Calculated properties

Task: estimate the PBEsol result for a (10-10) slab of AlN (8.1 Å slab).
Answer: ionization potential 5.71 eV
Experiment gives AlN (P63mc) an ionisation energy of 9.5 eV (air-exposed epitaxial film, unchanged after sputter and anneal, synchrotron ARUPS).

Q: What does r²SCAN give for a sulfur substitutional on nitrogen (site 2 of 2) in ScAl5N6 (C2/m) (1 of 18 replaced)?
A: The lattice constant a is 5.148 Å, the lattice constant b is 8.875 Å, the lattice constant c is 5.125 Å, the mean distance from the doped site to its 6 nearest neighbours is 2.275 Å and the change in volume per atom is 4.255 %.

Q: What does MACE-MPA-0 (machine-learned potential) give for BaSrZrTiO6 (Pmmm)?
A: The bulk modulus is 157 GPa.

Task: estimate the PET-OMAD-S (machine-learned potential) result for Ga substituting for Si in Co3NiSi8 (Pm-3m) (1 in 16).
Answer: substitution energy 0.64 eV